DFT results

Formula & Space group & Method & Formation energy per atom [eV atom⁻¹] \\
\hline
Si$_{2}$Sb$_{3}$ & No. 164 & r2SCAN+rVV10 & 0.07 \\
BiFe3O6 & P21/c & r2SCAN+U+rVV10 & -1.59 \\